r2SCAN gives Cr diffusing interstitially in Hf (hafnium metal) (P63/mmc) (remark: this method missed its lab check) a highest transition-state energy, with the substitutional dopant as the zero of energy of 2.30 eV.